First-principles data

- SiH2(NHtBu)2 adsorbed on hydroxylated α-Al2O3(0001), with 15.3 bridging OH per nm², coverage 0.73 per nm², intact: r2SCAN+rVV10 net Bader charge of the adsorbate 0.02 e, adsorbate-induced shift of the vacuum level 0.04 eV
- Ru [P63/mmc], free-standing 0.47 nm thick (10-10) film, 4 atomic layers, both faces Ru-terminated and cut 0.78 Å above the next layer, 300 K, current along [1-210]: r2SCAN (remark: not checked against measurements) ballistic conductance normalised to width 8.91 G₀/nm, ballistic electrical conductance divided by cross-section area 1.47 ×10¹⁵ S/m², conductance per unit cross section relative to bulk in the ballistic limit 1.01, σ/σ_bulk (same constant τ) 0.643
- the reaction NHNH* → NHN* + H* on Mo(111): harmonic transition-state theory on optB88-vdW//rev-vdW-DF2 (remark: the same calculation in rev-vdW-DF2 missed its lab check on barriers) log10 of the forward rate constant in s⁻¹ at 200 °C 6.7, log10 of the forward rate constant in s⁻¹ at 300 °C 7.8, log10 of the forward rate constant in s⁻¹ at 400 °C 8.6, log10 of the backward rate constant in site⁻¹ s⁻¹ at 300 °C and unit coverages 2.4, log10 of the reactive sticking coefficient at 300 °C 0.0
- the gas-phase dissociative ionization e⁻ + BMe(NH2) → BMe + NH2⁺ + 2 e⁻: CCSD(T)//ωB97X-D3(BJ) (remark: not checked against measurements) thermochemical threshold at 0 K 15.56 eV
- dissociation of adsorbed SiCl into adsorbed Cl and Si on Si-terminated tetragonal MoSi2(112): r2SCAN+rVV10//rev-vdW-DF2 (remark: the same calculation in rev-vdW-DF2 missed its lab check; the surface itself rearranges; the saddle has no imaginary mode on a rigid slab; the saddle is mainly another motion than the bond's breaking) activation energy from the adsorbed reactant 0.52 eV
- fluorosilicate glass (SiOF) with 7% F (modelled as Si36F8O68), one Xe atom, at one cell's lowest site, centred 3.01 Å from the nearest atom of the undisturbed glass, closest contact Xe to F 3.14 Å: rev-vdW-DF2 on r2SCAN+rVV10 geometries (remark: not checked against measurements; the glass is a bond-switching model) ΔE_sol (free gas → dissolved state, negative if exothermic) -0.23 eV
- substitutional P on one Si site 2.7 Å below the Si-terminated IrSi(011) surface, lattice constants ordered b < a < c: RPBE on rescaled rev-vdW-DF2 geometries (remark: the same calculation in rev-vdW-DF2 missed its lab check on pure metals) substitutional incorporation energy (P source: gaseous PH3 minus 3/2 H2, Si sink: crystalline Si) 0.61 eV, segregation energy E_seg with respect to the same type of site at a depth of 4.5 Å (negative if this site is favoured) 0.12 eV
- hydrogenation of hfac* by N2H4* to hfacH* and NH2NH* on Rh(111), Hhfac: hexafluoroacetylacetone (enol), hfac: hexafluoroacetylacetonate: harmonic transition-state theory on r2SCAN+rVV10//rev-vdW-DF2 (remark: the same calculation in rev-vdW-DF2 missed its lab check on barriers; the saddle has no imaginary mode on a rigid slab; the slab's lower magnetic state isn't used) log10 of the backward rate constant in site⁻¹ s⁻¹ at 300 °C and unit coverages 10.4
- tungsten silicide [I4/mmm], (102) facet, outer planes as cut: Si/Si/W/Si at depths of 0.0/0.4/0.8/1.2 Å, axes: 3.2 × 3.2 × 7.9 Å: rev-vdW-DF2 (remark: not checked against measurements) work function 5.19 eV; vs measured: WSi2 (I4/mmm): work function 4.7 eV (300 K)
- 3C-carborundum [F-43m], W_C defect, charge state +4, off-site W (interstitial–vacancy-like), free-carrier scattering neglected, defect concentration 1×10²⁰ cm⁻³, 300 K, RTA: r2SCAN + T-matrix and Boltzmann transport (remark: this method missed its lab check on dopants that give free carriers; the defect's scattering is probably a little low; may not be converged in the phonon mesh) phonon frequency at 50% cumulative lattice thermal conductivity 1.7 THz, MFP at the 50% point of the phonon thermal conductivity accumulation function 1300 nm
- amorphous form of InGaZnO4, O atom (bonded to 1 In and 3 Zn; 2.64 Å from the defect) at an O vacancy holding two H (charge +2; as one H on metal and a hydroxyl; the missing O was bonded to 2 Ga and 1 Zn; nearest metals Ga at 2.0 Å, Zn at 2.1 Å, Ga at 2.5 Å, Ga at 3.1 Å and In at 3.4 Å): LAK on r2SCAN geometries (remark: such values missed their lab check; a learned potential made the glass) NQCC C_Q for ¹⁷O -2.82 MHz
- Al substituting for Ti at the (131) twin boundary in C54 TiSi2, one solute atom per 0.73 nm², with a the shortest axis and c the longest: r2SCAN (remark: not checked against measurements) Δ(2γ_int) per solute atom in the Rice-Wang model, solute at its most stable site on either fracture surface (negative = embrittling) -1.64 eV, W_sep(segregated) − W_sep(clean), solute at the lowest-energy site on either fracture surface -0.36 J/m^2, energy to transfer the solute from a substitutional site in bulk TiSi2 to its most stable site on either fracture surface -2.20 eV
- hafnium(III) nitride [Fm-3m], vacancies created by randomly removing Hf atoms, 5.8 defects per 100 lattice sites, i.e. 12% of the Hf sublattice, static lattice, directionally averaged: r2SCAN + Kubo-Greenwood on PBEsol geometries (remark: not checked against measurements) ρ0 54.2 μΩ·cm, specific residual resistivity of the defects ρ0/c 9.4 μΩ cm per % of sites
- Si36N22C28H54 model of a-SiCN:H at 39 at% H, reaction Si-H + HCl → Si-Cl + H2 of one molecule with one Si-H bond, single site chosen for low TS energy, bond length: 1.49 Å, attacked Si coordination: 1 H + 1 N + 2 C, leaving H coordination: 1 Si: r2SCAN+rVV10 (remark: this method missed its lab check on reaction energies; the glass is a bond-switching model) reaction energy (relative to the gas-phase molecule and pristine glass, by-product in the gas phase, negative if exothermic) -1.16 eV
- C on Se's site in free-standing monolayer WSe2 (2H) under 4% biaxial tension: r2SCAN+rVV10 + SOC (remark: such values missed their lab check) transition level ε(0/1-) measured from the VBM 0.99 eV, transition level ε(0/1-) measured down from the CBM -0.03 eV, vacuum-referenced (0/-1) charge transition level -4.27 eV
- hydroxylated monoclinic HfO2 (-111) facet with 2.3 terminal OH and 2.3 μ-OH groups per nm², surface Hf atom (bonded to 6 O, and to O of the adsorbate; 1.6 Å below the adsorbate-free surface's top heavy atom; one of 2 alike) beside intact adsorbed Si(nPr)(OMe)3, surface concentration Γ = 0.76 nm⁻²: r2SCAN ΔSCF on r2SCAN+rVV10 geometries (remark: its lab check passed, but had no case like this; less sure for a transition metal in a compound) ΔEB(Hf 4f7/2) relative to the substrate line 0.09 eV, initial-state part of BE(Hf 4f7/2) − BE(substrate Hf 4f7/2) -0.03 eV, final-state component of the Hf 4f7/2 CLS (referenced to the substrate line) 0.12 eV
- gas-phase dissociative ionization e⁻ + SiMe2(SiH3) → SiMe(SiH3)⁺ + CH3 + 2 e⁻: B2GP-PLYP-D3(BJ)//ωB97X-D3(BJ) (remark: not checked against measurements) thermochemical threshold at 0 K 10.40 eV
- gas-phase electron-impact dissociative ionization Ir(allyl) + e⁻ → allyl⁺ + Ir + 2e⁻: CCSD(T)//ωB97X-D3(BJ) (remark: not checked against measurements; some of this molecule's thresholds have a large triples correction; includes a large, rough spin-orbit shift) thermochemical threshold at 0 K 11.36 eV
- GaCl3 adsorbed on hydroxylated α-cristobalite SiO2(101) with 4.9 single Si–OH groups per nm², molecularly adsorbed at 0.61 per nm²: HSE06-D3//r2SCAN+rVV10 (remark: the same calculation in r2SCAN+rVV10 missed its lab check; counts from the monomer, though the vapour can be largely dimers) adsorption energy (negative if bound) -1.33 eV
- B1 magnesium monoxide, Ag_Mg defect, lowest-energy structure taken separately for each charge: HSE06 (remark: the supercell may bias an open shell's anisotropy; not checked against measurements) algebraically smallest eigenvalue of Pij, the elastic dipole tensor, in the 0 charge state (positive if the crystal expands) 5.6 eV, middle principal value of the elastic dipole tensor Pij at q = 0 (positive = expands the crystal) 5.6 eV, P1 in the 0 charge state (elastic dipole principal values ordered P1 ≥ P2 ≥ P3, positive for dilatation of the crystal) 12.8 eV
- gas-phase ion-pair formation e⁻ + PO(OMe)2 → P(OMe)2⁺ + O⁻ + e⁻: ωB97M-V//ωB97X-D3(BJ) (remark: not checked against measurements) thermochemical threshold at 0 K 10.22 eV
- r-TiO2 (rutile phase), strained (001) film, lattice-matched in plane to IrO2, P42/mnm structure: r2SCAN+rVV10 (remark: not checked against measurements) computed band-gap energy 2.24 eV
- β-Si3N4(0001) with 6.0 NH2 and 6.0 NH per nm², N atom (in C6H18HfN3; bonded to 2 C and Hf; one of 2 alike) of the adsorbed product of the step N-Hf(NEtMe)3* + NH3 → N-Hf(NH2)(NEtMe)2* + HNEtMe (earlier: Hf(NEtMe)4 binds at N-H and loses NEtMe as HNEtMe), coverage 0.67 per nm²: r2SCAN ΔSCF on r2SCAN+rVV10 geometries (remark: its lab check passed, but had no case like this; the product may have lower forms) N 1s binding energy (referenced to the vacuum level of the adsorbate-free surface, calibrated to one measured line) 401.08 eV, ΔEB(N 1s) relative to the substrate line 0.66 eV, initial-state part of BE(N 1s) − BE(substrate N 1s) 0.34 eV, final-state component of the N 1s CLS (referenced to the substrate line) 0.32 eV
- the gas-phase protolysis TiCl4 + N2H4 → Ti(NH2NH)Cl3 + HCl: transition-state theory with Eckart tunneling on CCSD(T)//ωB97X-D3(BJ) (remark: the same calculation in ωB97M-V missed its lab check on rates; its basis overbinds saddles with such heavy atoms, so the barrier is probably too low) log10 k at 100 °C (high-pressure limit, k in cm³ molecule⁻¹ s⁻¹) -16.4, log10 k at 200 °C (high-pressure limit, k in cm³ molecule⁻¹ s⁻¹) -16.0, log10 k at 300 °C (high-pressure limit, k in cm³ molecule⁻¹ s⁻¹) -15.6, log10 k at 400 °C (high-pressure limit, k in cm³ molecule⁻¹ s⁻¹) -15.4